Compound	Space group	Case	Method	Remark	Result
Ga2AlAs2Sb	Cm	-2.25% uniaxial strain along [001], other dimensions held	PET-OMAD-S+D3(BJ) (machine-learned potential)	-	energy relative to the unstrained cell 3.596 meV/atom; uniaxial stress, positive in tension -2.173 GPa
HfTiC	R3m, no. 160	+1% biaxial strain in the (0001) plane, other dimensions held	MACE-MPA-0 (machine-learned potential)	-	energy relative to the unstrained cell 3.525 meV/atom; mean in-plane stress, positive in tension 3.748 GPa
InTe	P63/mmc	+1.5% uniaxial strain along [11-20], other dimensions held	PBE+D3(BJ)	-	energy relative to the unstrained cell 1.227 meV/atom; uniaxial stress, positive in tension 0.731 GPa
NiAl	R-3m, no. 166	+1.6% biaxial strain in the (0001) plane, other dimensions held	EAM (force field)	-	energy relative to the unstrained cell 6.604 meV/atom; mean in-plane stress, positive in tension 5.111 GPa
SrFe₂P₄O₁₄	P-1, no. 2	-1.5% biaxial strain in the (001) plane	MACE-MPA-0 (machine-learned potential)	not the ground state	energy relative to the unstrained cell 2.564 meV/atom; mean in-plane stress, positive in tension -2.105 GPa
Li₄TaBiNb₂O₁₂	R3, no. 146	+3% uniaxial strain along [0001]	optB88-vdW	doubtful: it includes the strain energy of another functional's geometry	energy relative to the unstrained cell 2.338 meV/atom
Sn₃Ge₄Te₇	C2/m, no. 12	+3% biaxial strain in the (010) plane	PET-MAD-S 1.6 (machine-learned potential)	-	energy relative to the unstrained cell 11.65 meV/atom; mean in-plane stress, positive in tension 1.955 GPa
CaMgFeH6	F-43m	-0.75% biaxial strain in the (110) plane	LDA	-	energy relative to the unstrained cell 0.556 meV/atom; mean in-plane stress, positive in tension -1.280 GPa